DFT results

Crystal  Case  Theory  Average distance from chromium to the bound phosphoryl oxygen [Å]  d_avg(Cr–OH₂) [Å]  Hydrogen-bond number N_HB (donor: solute, acceptor: outer waters)  n_HB accepted from outer-shell waters
uncharged aqueous species [Cr(C2H5O7P2)(H2O)4]  octahedral, quartet, ligand bound by 2 phosphoryl O, protonated at alcohol O and phosphoryl O; ligand, in any protonation state: 1-hydroxyethane-1,1-diphosphonate  B3LYP-D4/C-PCM with 12 explicit outer waters  1.944  2.029  7  8